Computed values

With PBEsol, we obtain for an atomically thin sheet of Ge2Sb4STe7 [Pm, No. 6] (1L) (remark: doubtful) an E_vac − E_VBM of 5.4 eV.

Calculations on Co_Cr in NiCrSrP2 [I-4m2, No. 119] (sublattice concentration 1/5) with r2SCAN yield a lattice constant a of 3.783 Å, a lattice parameter c of 11.95 Å, a mean distance between the dopant and its 4 nearest neighbours of 2.249 Å and a ΔV/V (per-atom volumes) of -0.729 %.

Calculations on V_Au⁰ (10-fold site) in Sn2GaAu7Sb2 [I4/mmm, No. 139] (24-site supercell, all Δμ = 0 relative to the elemental phases) with PBEsol yield an energy of formation of 0.2 eV.

Calculations on a (100)-oriented ZnCo2Sc2 surface [Immm, No. 71] (11.8 Å thick film) with PBEsol yield a work function Φ of 3.9 eV.

Calculations on In2Ga5Sb7 [Cm] with PET-OMat-S (machine-learned potential) yield a formation energy from the elements of -0.1 eV atom⁻¹.

With r2SCAN, we obtain for Pt_Au in AuZr [P4/mmm, No. 123] (sublattice concentration 1/16) a lattice constant a of 3.094 Å, a lattice parameter c of 4.058 Å, a mean distance between the dopant and its 12 nearest neighbours of 2.991 Å and a ΔV/V (per-atom volumes) of -0.144 %.

Calculations on CoPt4 [I4/m] with MEAM (force field) yield a lowest ω_opt(Γ) (< 0 if imaginary) of 110.6 cm-1.

With PBEsol, we obtain for a (110)-oriented Y2TeSe surface [P4mm, No. 99] (11.6 Å thick film) a ⟨d_NN⟩ of 2.905 Å, a film thickness (nucleus to nucleus) of 9.902 Å and a minimum interatomic distance of 2.779 Å.

With PET-OMat-S (machine-learned potential), we obtain for CoNiSn4 [R-3m] a volume per atom of 20 Å^3/atom.

Calculations on V_In⁰ (site 3 of 3) in Ga4In3P6As [Cm, No. 8] (28-site supercell, all Δμ = 0 relative to the elemental phases) with N12 (remark: doubtful: it includes the strain energy of another functional's geometry) yield an energy of formation of 4.4 eV.

With r2SCAN+SOC, we obtain for S_Hg⁰ (site 2 of 3) in Hg6CdMgS8 [P-42m, No. 111] (32-site supercell, all Δμ = 0 relative to the elemental phases) (remark: doubtful: it includes the strain energy of another functional's geometry) an energy of formation of 2.1 eV.

Calculations on the (110) surface of Sr2Sn3O8 [C2/m] (16.7 Å film) with PBEsol yield a surface energy per unit area of 1.0 J/m2.

Calculations on a (100)-oriented GaNiPdMn surface [I-4m2, No. 119] (7.6 Å thick film) with r2SCAN+rVV10 yield a work function Φ of 4.5 eV.

Calculations on Cd_Sb in InCu4Sb [F-43m, No. 216] (sublattice concentration 1/4) with HSE06 (remark: doubtful: it includes the strain energy of another functional's geometry) yield an energy of substitution of -0.9 eV.

Calculations on Al8N4As3P [Cm, No. 8] with AM05 yield a mean density of states in a window of roughly ±0.4 eV centred on E_F of 0.091 states/eV per atom.

Calculations on the (100) surface of Sc2Se [Pnma] (7.2 Å film) with LDA yield a mean density of states in a window of roughly ±0.2 eV centred on E_F of 1.184 states/eV per atom.